Computed values

Within TASK, substitutional In on the Si site near the a-SiO2/a-InGaZnO4 interface, model 2 (d = 3.0 Å from interface 1 into a-SiO2, local coordination 4 × O) (remark: one site in one model; one charge is only metastable; the same calculation in HSE06 missed its lab check) is found to have a transition level above valence band of amorphous InGaZnO4 (0/-1) of -0.06 eV. gaseous NI (name: nitrogen monoiodide) was studied in binary-encounter-Bethe (BEB) theory on G0W0 levels//ωB97X-D3(BJ) (remark: this method missed its lab check), where its peak total electron-impact ionization cross section equals 6.75 Å². 30° Shockley partial dislocation with an Pd interstitial in cubic Ge (#227) (Burgers vector 1/6⟨112⟩, line along ⟨110⟩, glide plane (111), core structure: glide set, with its core atoms paired along the line, one defect per 16.1 Å of line) was studied in dielectric-dependent r²SCAN hybrid on r²SCAN geometries (remark: the same calculation in r2SCAN missed its lab check in Si; an electronic state is unsure), where its binding energy to the dislocation (positive if they attract, charge 0) equals 0.78 eV. Within r²SCAN+rVV10, polar orthorhombic Hf0.5Zr0.5O2 (space group 29) with cation-site Sc at 12.5% and compensating O vacancies on 3.12% of the O sublattice (coherent with the (001) plane of the polar phase at 0% biaxial strain, in its own most stable orientation, one SQS supercell (Hf14Zr14Sc4O62)) is found to have a mean Bader charge of Sc of 2.12 e, a mean Bader charge of Hf of 2.73 e, a mean Bader charge of Zr of 2.68 e and a mean Bader charge of O of -1.36 e. Within DD-PBE0 on HSE06 geometries, a Cr-on-Hf substitution in ordered Hf0.5Zr0.5O2 (#7) (polar orthorhombic phase, Hf and Zr in alternate (001) planes, charge 0, spin 1, about C1 symmetry, nucleus: Zr with 7 O at 2.04 to 2.33 Å, 3.34 Å from the atom with the most spin) is found to have a net spin on the atom (in its Voronoi cell) of 0.004 electrons. Within r²SCAN, an O atom (bonded to 3 In and 1 Ga at 1.91 to 2.52 Å) in amorphous In-Ga oxide (In:Ga = 2:1) (defect-free, quenched sample 4) (remark: such values missed their lab check; a learned potential made the glass; the sign means little, as η is near 1) is found to have a quadrupole coupling C_Q of ¹⁷O of -3.02 MHz and a field-gradient asymmetry η of 0.96. a wurtzite ZnO(0001) thin film sandwiched between RuAl(110) electrodes under short-circuit conditions (tFE = 8 cation layers, RuAl (CsCl type) strained to match the FE, single domain, abrupt metal/FE interfaces) was studied in HSE06 band edges on the r²SCAN+rVV10 line-up (remark: this method missed its lab check; the electrode is strained by up to 6.2%; an electrode reconstructed; carriers spilled into the film in r2SCAN+rVV10, so barriers and fields reflect a pinned band edge, not the interface), where its electron barrier (interface that the polarization points away from) equals -0.57 eV, its electron barrier (interface that the polarization points toward) equals 0.66 eV, its hole barrier (interface that the polarization points away from) equals 3.12 eV and its hole barrier (interface that the polarization points toward) equals 1.89 eV. A defect pair of a H interstitial and a S-on-N substitution in wurtzite GaN (#186) (net magnetization 1 μB (q = +1), 0 μB (q = 0), metastable geometry for q = +1) was studied in r²SCAN (remark: one charge is never the lowest (negative U); the pair isn't bound at some charges), where its mass-weighted displacement ΔQ between the charge states (+1/0) equals 1.77 amu^½ Å and its largest displacement of an atom between the charge states (+1/0) equals 0.18 Å.